{"compound": "ZrCoIn", "space_group": "P-62m", "method": "r2SCAN+rVV10", "shear modulus [GPa]": 62, "Young's modulus [GPa]": 161}
{"compound": "Sr2IrO4", "space_group": "I4/mmm, #139", "method": "DFT-r2SCAN", "formation energy [eV per atom]": -2.17}
{"compound": "Ba2Mg2Al15", "space_group": "R-3m, #166", "method": "r2SCAN+rVV10", "volume [Å³ per atom]": 19.9}
{"compound": "Ni2ZrGe", "space_group": "P63/mmc, #194", "method": "DFT-r2SCAN", "volume [Å³ per atom]": 14.2}
{"compound": "pseudobrookite Sc2TiO5", "method": "DFT-HSE06", "calculated band gap [eV]": 4.92}
{"compound": "Hf8Sn7O28(CO4)", "space_group": "Fmmm", "system": "(010) surface", "method": "DFT-r2SCAN", "remark": "perhaps lowered by a distortion", "surface energy [J/m²]": 0.62}
{"compound": "monoclinic ZnWO4", "method": "G0W0 from r2SCAN (with r2SCAN's spin-orbit coupling added)", "calculated least direct gap by G0W0 with spin-orbit coupling [eV]": 4.56, "calculated excess of the least direct gap over the band gap by G0W0 with spin-orbit coupling [eV]": 0.00}
{"compound": "Fe2Si", "space_group": "P-3m1, #164", "system": "(01-12) face", "method": "DFT-r2SCAN", "work function [eV]": 4.70}
{"compound": "CaHg3", "space_group": "P63/mmc, #194", "method": "r2SCAN+rVV10", "bulk modulus [GPa]": 50}
{"compound": "NaCdSbS3", "space_group": "C2/c, #15", "method": "r2SCAN+rVV10", "calculated band gap [eV]": 1.71}
{"compound": "HfTiN2", "space_group": "P4/mmm", "method": "DFT-r2SCAN", "shear modulus [GPa]": 181, "Young's modulus [GPa]": 448}
{"compound": "Cd5SeS4", "space_group": "R3m, #160", "method": "a fit to the RPA's screening (on r2SCAN's bands)", "inverse range of the screening [Å⁻¹]": 1.21}